{"formula": "Sn3Si11", "sg": "R3m", "xc": "PET-OMAD-S (machine-learned potential)", "energy of formation [eV per atom]": 0.11}
{"formula": "barium nickel silver arsenide Ba2NiAgAs2", "sg": "P-6m2, hexagonal", "xc": "r²SCAN", "energy of formation [eV per atom]": -0.83}
{"formula": "yttrium lutetium tantalum oxide YLu2TaO7", "sg": "Cmcm, orthorhombic", "xc": "r²SCAN", "energy of formation [eV per atom]": -3.70}
{"formula": "intermetallic Ca2Pd", "sg": "I4/mcm, tetragonal", "xc": "PET-OMat-S (machine-learned potential)", "energy of formation [eV per atom]": -0.52}